[CHGNet 0.3.0 (machine-learned potential)] AsBiLu2 (space group R-3m), under biaxial strain of -1.2% in the (0001) plane (remark: doubtful: it relaxed to a cell whose proportions differ from the given one's by over 8%): energy relative to the unstrained cell = 0.791 meV/atom, mean in-plane stress, positive in tension = -0.373 GPa
[r²SCAN] wurtzite CdTe (space group P63mc), +1% uniaxial strain along [0001]: energy relative to the unstrained cell = 0.596 meV/atom, uniaxial stress, positive in tension = 0.543 GPa
[PET-OMAD-S (machine-learned potential)] Cs3K2AgSb2 (space group R-3m), -4.5% biaxial strain in the (0001) plane: energy relative to the unstrained cell = 21.37 meV/atom, mean in-plane stress, positive in tension = -2.097 GPa
[SevenNet-l3i5 (machine-learned potential)] C3HfZr2 (space group P3m1), under biaxial strain of -0.8% in the (0001) plane: energy relative to the unstrained cell = 1.393 meV/atom, mean in-plane stress, positive in tension = -1.706 GPa
[GGA-PBEsol] delafossite CuGaO2 (space group R-3m), +1% biaxial (10-10) strain at constant perpendicular cell length: energy relative to the unstrained cell = 3.161 meV/atom, mean in-plane stress, positive in tension = 4.531 GPa
[GGA-PBEsol] rock-salt BaTe (space group Fm-3m), +0.75% biaxial strain in the (001) plane: energy relative to the unstrained cell = 0.981 meV/atom, mean in-plane stress, positive in tension = 0.609 GPa
[GAM] ordered Ca2NCl0.5I0.5 (space group R-3m), under biaxial strain of -1.2% in the (11-20) plane: energy relative to the unstrained cell = 2.457 meV/atom, mean in-plane stress, positive in tension = -1.356 GPa
[HSE] ordered Sn0.25Ge0.75S0.5Se0.5 (space group R3m), under biaxial strain of -0.5% in the (0001) plane (remark: doubtful: it relaxed to a cell whose proportions differ from the given one's by over 8%): energy relative to the unstrained cell = 0.245 meV/atom, mean in-plane stress, positive in tension = -0.324 GPa
[r2SCAN+SOC] ordered In0.2Ga0.6Al0.2Sb (space group R3m), +2% biaxial (0001) strain at constant perpendicular cell length: energy relative to the unstrained cell = 8.956 meV/atom, mean in-plane stress, positive in tension = 2.263 GPa
[r2SCAN+D3(BJ)] CdI2-type NiO2, +1.6% [1-100] uniaxial strain, lateral dimensions fixed: energy relative to the unstrained cell = 2.999 meV/atom, uniaxial stress, positive in tension = 6.096 GPa
[GGA-PBEsol] weberite O7Sb2Sr2, under biaxial strain of -0.8% in the (001) plane: energy relative to the unstrained cell = 1.668 meV/atom, mean in-plane stress, positive in tension = -2.481 GPa
[MACE-MPA-0 (machine-learned potential)] CaGeHfO5 (space group C2/c), under biaxial strain of +3% in the (001) plane: energy relative to the unstrained cell = 14.30 meV/atom, mean in-plane stress, positive in tension = 5.338 GPa
[r2SCAN+D3(BJ)-ATM] wurtzite-stannite Cu2MgSe4Si, -2.4% [010] uniaxial strain: energy relative to the unstrained cell = 2.698 meV/atom, uniaxial stress, positive in tension = -1.647 GPa
[r²SCAN] ordered Mg0.75Zn0.25O (space group C2/m), under biaxial strain of -1.5% in the (100) plane: energy relative to the unstrained cell = 5.817 meV/atom, mean in-plane stress, positive in tension = -6.519 GPa
[mBEEF] F6PdSr (space group Fm-3m), under biaxial strain of +3% in the (001) plane: energy relative to the unstrained cell = 12.39 meV/atom, mean in-plane stress, positive in tension = 3.276 GPa
[r²SCAN] AlMg2NaS4 (space group I-42m), +2.4% biaxial (100) strain at constant perpendicular cell length: energy relative to the unstrained cell = 8.782 meV/atom, mean in-plane stress, positive in tension = 2.465 GPa
[r²SCAN] ordered Mg2Ta0.5Nb0.5N3 (space group Cm), under biaxial strain of +0.8% in the (100) plane: energy relative to the unstrained cell = 0.968 meV/atom, mean in-plane stress, positive in tension = 1.472 GPa
[r²SCAN] Cl6Cs2RbRh (space group Fm-3m), sheared by +3% between the [110] and [001] axes: energy relative to the unstrained cell = 0.393 meV/atom, shear stress = 0.131 GPa
[mBEEF] AgMgRbTe2 (space group I-4m2), -0.5% [001] uniaxial strain: energy relative to the unstrained cell = 0.096 meV/atom, uniaxial stress, positive in tension = -0.153 GPa
[GGA-PBEsol] zinc-blende CdS, sheared by +3% between the [110] and [001] axes: energy relative to the unstrained cell = 1.820 meV/atom, shear stress = 0.784 GPa
[PET-MAD-S 1.6+D3(BJ) (machine-learned potential)] As3Nb3PSb2Ta3 (space group C2), under biaxial strain of -0.75% in the (001) plane: energy relative to the unstrained cell = 2.474 meV/atom, mean in-plane stress, positive in tension = -2.941 GPa
[PET-OMAD-S (machine-learned potential)] CrB-type VB (space group Cmcm), +2.4% biaxial strain in the (100) plane, other dimensions held: energy relative to the unstrained cell = 20.08 meV/atom, mean in-plane stress, positive in tension = 14.29 GPa
[r²SCAN] Cs2K2P2Zn (space group R-3m), under biaxial strain of -0.75% in the (11-20) plane: energy relative to the unstrained cell = 0.440 meV/atom, mean in-plane stress, positive in tension = -0.245 GPa
[PET-OMAD-S (machine-learned potential)] ordered In0.5Ga0.5P0.25As0.75 (space group R3m), under biaxial strain of +1% in the (10-10) plane: energy relative to the unstrained cell = 1.750 meV/atom, mean in-plane stress, positive in tension = 1.119 GPa
[r²SCAN] HfNiS4Zr (space group Cm), under biaxial strain of +1% in the (001) plane: energy relative to the unstrained cell = 2.034 meV/atom, mean in-plane stress, positive in tension = 1.681 GPa
[PET-OMat-S (machine-learned potential)] Ga3Al2N4P (space group Cm), +1% biaxial strain in the (010) plane: energy relative to the unstrained cell = 2.470 meV/atom, mean in-plane stress, positive in tension = 2.993 GPa
[r²SCAN] BiLu2O6Sb (space group R3), under biaxial strain of -1% in the (0001) plane: energy relative to the unstrained cell = 1.211 meV/atom, mean in-plane stress, positive in tension = -1.304 GPa
[vdW-DF-C09] ordered Hf0.5Zr0.5O2 (space group I-4m2), under biaxial strain of +1.5% in the (001) plane: energy relative to the unstrained cell = 5.145 meV/atom, mean in-plane stress, positive in tension = 3.939 GPa
[r²SCAN] corundum-type In2O3 (space group R-3c), under biaxial strain of -0.75% in the (11-20) plane: energy relative to the unstrained cell = 1.157 meV/atom, mean in-plane stress, positive in tension = -1.954 GPa
[r²SCAN] BaCu2GeS4 (space group P3121), under biaxial strain of +1.6% in the (0001) plane: energy relative to the unstrained cell = 3.757 meV/atom, mean in-plane stress, positive in tension = 1.706 GPa
[r²SCAN] BiS3Sc (space group R3c), -0.8% [1-100] uniaxial strain: energy relative to the unstrained cell = 0.318 meV/atom, uniaxial stress, positive in tension = -0.535 GPa
[SevenNet-0 (machine-learned potential)] ordered Sc0.5In0.5N (space group P4/nmm), +1.5% biaxial (001) strain at constant perpendicular cell length: energy relative to the unstrained cell = 6.856 meV/atom, mean in-plane stress, positive in tension = 5.725 GPa